Simulation summary

Formula  Theory  Remark  Result
indium(101)/paratellurite-structured tellurium dioxide (101)  r²SCAN+rVV10  -  film–substrate separation 2.20 Å
interface between crystalline Hf3TaN4 and a-HfSiO4, with 4.5 O/nm² at the interface  r²SCAN with HSE06 band edges  a learned potential made the glass; doubtful  p-type Schottky barrier 4.418 eV
P-6m2 NbN(10-10) on R-3m LiRhO2(10-14)  r²SCAN+rVV10 with HSE06 band edges  this method failed a lab check: a barrier's change between two metals on one substrate  n-type Schottky barrier 2.16 eV; p-type Schottky barrier 1.22 eV
Im-3m Ta(110) on R-3m KTbS2(10-14)  r²SCAN+rVV10  -  shortest interatomic distance across the interface 2.52 Å; interfacial dipole 2.19 eV
MoIr3 on ZnO(10-10)  r²SCAN with HSE06 band edges  this method failed its lab check  n-type Schottky barrier 0.06 eV; p-type Schottky barrier 2.44 eV
BaNbO3(100)/Si3Ge(210) [diamond structure (310)] interface  r²SCAN+rVV10  -  shortest interatomic distance across the interface 1.73 Å; interfacial dipole -2.51 eV
film of AlGaN2(100) [wurtzite (11-20)] on hexagonal copper aluminum oxide (11-20)  r²SCAN+rVV10 with HSE06 band edges  -  valence band offset of AlGaN2 with respect to CuAlO2 -0.53 eV; conduction band offset of AlGaN2 with respect to CuAlO2 0.35 eV
hexagonal gallium nitride (10-10)/magnesium germanium arsenide (100) interface  r²SCAN+rVV10  -  work of separation 1.59 J/m^2; shortest interatomic distance across the interface 1.98 Å; interfacial dipole 0.68 eV